At the PET-OMat-S (machine-learned potential) level, Ca₂ZnCu₁₁Ge₄ [I4/mmm] shows a ΔE_f of -0.19 eV per atom. At the SevenNet-l3i5 (machine-learned potential) level, Ca₅Ir₃S₁₂ [P6̄2m] shows a ΔE_f of -1.08 eV per atom. According to optB86b-vdW, InAlTe₃ [R3m] (remark: doubtful: it includes the strain energy of another functional's geometry) has a ΔE_f of -0.29 eV per atom. According to vdW-DF3-opt1, Ta₃Nb₄N₇ [P3m1] has a ΔE_f of -1.43 eV per atom. According to DFT-r2SCAN, LaIr₂GaGe [P4/nmm] has a ΔE_f of -0.87 eV per atom. According to OFR2, NiSeS [R3̄m] (remark: doubtful: it includes the strain energy of another functional's geometry) has a ΔE_f of -0.35 eV per atom. At the HSE06+D3(BJ) level, HfNbSnS₆ [P312] (remark: doubtful: it includes the strain energy of another functional's geometry) shows a ΔE_f of -1.13 eV per atom. At the SevenNet-0 (machine-learned potential) level, MgZr₂Au₃ [P4/mmm] shows a ΔE_f of -0.54 eV per atom. At the DFT-PBEsol level, Cs₄Cu₂SbBi [Amm2] shows a ΔE_f of -0.25 eV per atom. At the DFT-r2SCAN level, TaCo3 [I4/mmm] shows a ΔE_f of -0.01 eV per atom. According to HSE06+D3(BJ), HfZrTiTe₆ [Cm] (remark: doubtful: it includes the strain energy of another functional's geometry) has a ΔE_f of -0.92 eV per atom. According to DFT (LDA), Na₃LiMn₂Br₄Cl₄ [Pm] (remark: doubtful: it includes the strain energy of another functional's geometry) has a ΔE_f of -1.44 eV per atom.